First-principles data

With hybrid DFT (HSE06), we obtain for a Si atom (bonded to 3 O at 1.55 to 1.56 Å; 2.1 Å from the defect's centre; 5.4 Å into the amorphous SiO2 from the interface at the N face (000-1) of GaN) at an O vacancy (charge +2; 4.1 Å into the amorphous SiO2 from the interface at the N face (000-1) of GaN) in a stack of SiO2 on the polar faces of GaN (remark: one small model of the interface) a ground-state intrinsic atomic orbital (IAO) charge on the silicon atom of 1.88 e.